Computed values

According to r2SCAN+rVV10, yttrium-doped tetragonal ZrO$_{2}$ (space group P42/nmc) with Y on 6.25% of its cation sites and compensating vacancies on 1.56% of its O sites (epitaxially strained to the (111) plane of the polar phase at +1% biaxial strain, in its own lowest-energy orientation, single Zr$_{30}$Y$_{2}$O$_{63}$ SQS) has an effective coordination of Y atoms of 7.6, a mean bond length at Y sites of 2.321 Å, an effective coordination of Zr atoms of 6.5, a mean bond length at Zr sites of 2.154 Å, an effective coordination of O atoms of 3.3 and a mean bond length at O sites of 2.162 Å.
According to r2SCAN+rVV10, monoclinic (P21/c) Hf0.5Zr0.5O2 with Y on 12.5% of the cation sites and compensating vacancies on 3.12% of the O sites (clamped to the polar phase's (111) plane at +2% biaxial strain, in its own lowest orientation, one quasi-random Hf14Zr14Y4O62 cell) has an effective coordination of Y atoms of 6.7, a mean bond length at Y sites of 2.280 Å, an effective coordination of Hf atoms of 6.5, a mean bond length at Hf sites of 2.116 Å, an effective coordination of Zr atoms of 6.5 and a mean bond length at Zr sites of 2.135 Å.
At the r2SCAN+rVV10 level, HfO$_{2}$ with the monoclinic P21/c structure, Y acceptors on 6.25% of the cation sublattice, O-site vacancies (1.56%) providing charge compensation (epitaxially strained to the (001) plane of the polar phase at +3% biaxial strain, in its own lowest-energy orientation, single Hf$_{30}$Y$_{2}$O$_{63}$ SQS) shows an effective coordination of Y atoms of 6.3, a mean bond length at Y sites of 2.241 Å, an effective coordination of Hf atoms of 6.6, a mean bond length at Hf sites of 2.129 Å, an effective coordination of O atoms of 3.4 and a mean bond length at O sites of 2.136 Å.
At the r2SCAN+rVV10 level, antipolar orthorhombic (Pbca) Hf0.5Zr0.5O2 with Y on 6.25% of the cation sites and compensating vacancies on 1.56% of the O sites (clamped to the polar phase's (111) plane at 0% biaxial strain, in its own lowest orientation, one quasi-random Hf15Zr15Y2O63 cell) shows an effective coordination of Y atoms of 6.4, a mean bond length at Y sites of 2.257 Å, an effective coordination of Hf atoms of 6.8, a mean bond length at Hf sites of 2.134 Å, an effective coordination of Zr atoms of 6.7 and a mean bond length at Zr sites of 2.147 Å.